F-decorated N vacancy close to the interface of Si3N4 on Si(001), 0.3 Å from interface 1 on the amorphous Si3N4 side
functional: HISS
remark: one site in one model; the carrier is trapped on other atoms nearby; the defect moves or rebonds away from this site; includes a wider rearrangement of the stack; not checked against measurements
binding energy (positive if bound) relative to a free F atom (Fermi level at mid-gap of Si): 6.96 eV

(V_N + F) near the interface of Al0.25Ga0.75N(0001) with overlying Al2O3, 4.0 Å deep in Al0.25Ga0.75N, interface 1, Ga-face (0001) Al0.25Ga0.75N/Al2O3
functional: HISS
remark: one site in one model; not checked against measurements
binding energy (positive if bound) relative to a free F atom (charge +2 before and after): 7.13 eV
binding energy (positive if bound) relative to a free F atom (charge +1 before and after): 4.89 eV
binding energy (positive if bound) relative to a free F atom (charge 0 before and after): 6.07 eV
binding energy (positive if bound) relative to a free F atom (Fermi level at the VBM of Al0.25Ga0.75N): 6.09 eV
binding energy (positive if bound) relative to a free F atom (Fermi level at mid-gap of Al0.25Ga0.75N): 5.88 eV
binding energy (positive if bound) relative to a free F atom (Fermi level at the CBM of Al0.25Ga0.75N): 5.60 eV

V_O+F near the a-Al2O3/SnO(001) interface, SnO side of interface 1, d = 2.7 Å
functional: r2SCAN+rVV10
remark: one site in one model; includes a wider rearrangement of the stack; a lower state of another sort isn't counted; not checked against measurements
binding energy (positive if bound) relative to a free F atom (Fermi level at the VBM of SnO): 4.09 eV
binding energy (positive if bound) relative to a free F atom (Fermi level at mid-gap of SnO): 4.09 eV
binding energy (positive if bound) relative to a free F atom (Fermi level at the CBM of SnO): 4.09 eV

SiO2 on Si(001) (model 2), Si dangling bond (backed by three Si, a centre of the Pb family) with added F near the interface, 1.1 Å into the Si from interface 1
functional: HISS
remark: one site in one model; the site was built around H, so may be tight; a lower structure may be missing; not checked against measurements
binding energy (positive if bound) relative to a free F atom (charge 0 before and after): 5.56 eV
binding energy (positive if bound) relative to a free F atom (Fermi level at the VBM of Si): 5.56 eV
binding energy (positive if bound) relative to a free F atom (Fermi level at mid-gap of Si): 5.56 eV
binding energy (positive if bound) relative to a free F atom (Fermi level at the CBM of Si): 5.47 eV

Ga dangling bond with three N back-bonds plus an added F atom near the interface between Si3N4 and the polar faces of Al0.25Ga0.75N, 0.6 Å into Al0.25Ga0.75N from its metal-face (0001) plane, which forms interface 1 with Si3N4
functional: r2SCAN
remark: one site in one model; the defect moves or rebonds away from this site; the site was built around H, so may be tight; a lower structure may be missing; the passivant also bonds to other atoms; not checked against measurements
binding energy (positive if bound) relative to a free F atom (Fermi level at the CBM of Al0.25Ga0.75N): 5.28 eV

•As≡Ga3 dangling bond with an added F, near the interface of HfO2 on GaAs(110), 1.1 Å into GaAs from interface 2, the lower-side (110) GaAs–HfO2 interface
functional: HSE06
remark: one site in one model; the site was built around H, so may be tight; a lower structure may be missing; the passivant doesn't stay bonded at the defect; the defect moves or rebonds away from this site; its depth differs with its charge; not checked against measurements
binding energy (positive if bound) relative to a free F atom (charge -1 before and after): 4.68 eV
binding energy (positive if bound) relative to a free F atom (Fermi level at the VBM of GaAs): 4.56 eV
binding energy (positive if bound) relative to a free F atom (Fermi level at mid-gap of GaAs): 4.98 eV
binding energy (positive if bound) relative to a free F atom (Fermi level at the CBM of GaAs): 5.60 eV

•As≡Ga2Al dangling bond with an added F, near the Al2O3/GaAs(001) interface with As termination, site in GaAs, distance to interface 2 = 1.0 Å, lower (001) face with As termination, next to Al2O3
functional: HISS
remark: one site in one model; the site was built around H, so may be tight; a lower structure may be missing; the passivant also bonds to other atoms; not checked against measurements
binding energy (positive if bound) relative to a free F atom (Fermi level at the VBM of GaAs): 2.82 eV

N dangling bond plus added F (two Si back-bonds) near the Si3N4/GaN polar-face interfaces, Si3N4/GaN interface #1 (Ga-polar, (0001)), 2.7 Å on the amorphous Si3N4 side
functional: r2SCAN
remark: one site in one model; the site was built around H, so may be tight; a lower structure may be missing; the passivant doesn't stay bonded at the defect; the defect moves or rebonds away from this site; not checked against measurements
binding energy (positive if bound) relative to a free F atom (charge -1 before and after): 2.50 eV
binding energy (positive if bound) relative to a free F atom (Fermi level at mid-gap of GaN): 2.50 eV
binding energy (positive if bound) relative to a free F atom (Fermi level at the CBM of GaN): 3.43 eV

oxygen vacancy with incorporated fluorine near the interface between amorphous HfO2 and the amorphous SiO2 beneath it, 2.0 Å from interface 1 on the amorphous HfO2 side
functional: HISS
remark: one site in one model; the defect moves or rebonds away from this site; a lower structure may be missing; not checked against measurements
binding energy (positive if bound) relative to a free F atom (Fermi level at the VBM of amorphous HfO2): 2.31 eV
binding energy (positive if bound) relative to a free F atom (Fermi level at mid-gap of amorphous HfO2): 5.49 eV

C replacing O, with added F, close to the interface of the a-SiO2/a-InGaZnO4 heterostructure, model no. 2, 3.7 Å from interface 1 on the amorphous InGaZnO4 side
functional: HISS
remark: one site in one model; includes a wider rearrangement of the stack; an unsure charge correction; not checked against measurements
binding energy (positive if bound) relative to a free F atom (charge +4 before and after): 4.56 eV
binding energy (positive if bound) relative to a free F atom (Fermi level at the VBM of amorphous InGaZnO4): 2.16 eV
binding energy (positive if bound) relative to a free F atom (Fermi level at mid-gap of amorphous InGaZnO4): 3.94 eV
binding energy (positive if bound) relative to a free F atom (Fermi level at the CBM of amorphous InGaZnO4): 6.32 eV

regular Si-Si bond with added F near the interface of SiO2 on relaxed Si0.25Ge0.75(001), Si0.25Ge0.75 side of interface 2, d = 0.7 Å
functional: r2SCAN
remark: one site in one model; the passivant doesn't stay bonded at the defect; the defect moves or rebonds away from this site; not checked against measurements
binding energy (positive if bound) relative to a free F atom (Fermi level at the VBM of Si0.25Ge0.75): 4.14 eV
binding energy (positive if bound) relative to a free F atom (Fermi level at mid-gap of Si0.25Ge0.75): 4.38 eV
binding energy (positive if bound) relative to a free F atom (Fermi level at the CBM of Si0.25Ge0.75): 4.62 eV

an N dangling bond (backed by three Ga) with added F near the interface of Al2SiO5 on GaN(0001), 1.2 Å into the GaN from interface 2, the N face, (000-1), of GaN against Al2SiO5
functional: HISS
remark: one site in one model; the site was built around H, so may be tight; a lower structure may be missing; the passivant doesn't stay bonded at the defect; the defect moves or rebonds away from this site; its depth differs with its charge; not checked against measurements
binding energy (positive if bound) relative to a free F atom (charge -1 before and after): 3.56 eV
binding energy (positive if bound) relative to a free F atom (Fermi level at mid-gap of GaN): 3.49 eV
binding energy (positive if bound) relative to a free F atom (Fermi level at the CBM of GaN): 4.99 eV

a Si dangling bond (backed by two Si and one O) with added F near the interface of Al-doped HfO2/SiO2 on Si(001), 0.6 Å into the Si from interface 1, the upper (001) face of Si against SiO2
functional: r2SCAN
remark: one site in one model; the site was built around H, so may be tight; a lower structure may be missing; not checked against measurements
binding energy (positive if bound) relative to a free F atom (charge 0 before and after): 6.28 eV
binding energy (positive if bound) relative to a free F atom (Fermi level at the VBM of Si): 6.20 eV
binding energy (positive if bound) relative to a free F atom (Fermi level at mid-gap of Si): 6.28 eV
binding energy (positive if bound) relative to a free F atom (Fermi level at the CBM of Si): 6.28 eV

N substituting for O, with F added, near the a-Al2O3/a-InGaZnO4 interface, 2.5 Å from interface 1 on the amorphous InGaZnO4 side
functional: HISS
remark: one site in one model; not checked against measurements
binding energy (positive if bound) relative to a free F atom (charge -1 before and after): 3.26 eV

(V_N + F) near the interface of GaN(0001) with overlying Al2O3, 1.5 Å deep in GaN, interface 1, Ga-face (0001) GaN/Al2O3
functional: HSE06
remark: one site in one model; the defect moves or rebonds away from this site; includes a wider rearrangement of the stack; a lower state of another sort isn't counted; not checked against measurements
binding energy (positive if bound) relative to a free F atom (Fermi level at the VBM of GaN): 2.46 eV